Simulation summary

Compound  Case  Method  Remark  IS energy referenced to the separated reactants, neutral site and gas-phase H₂S [eV]  Apparent activation energy relative to the separated neutral site and gas-phase H₂S [eV]  E_FS relative to neutral site + H₂S(g) [eV]
near-interface regular Si-Si bond in Si₄O₅N₂ on Si(001)  1.0 Å into the Si from interface 1, total charge 0, reaction: Si-Si + H2S → Si-SH + H-Si  r2SCAN  one path at one site in one model; not checked against measurements  -0.05  1.58  0.6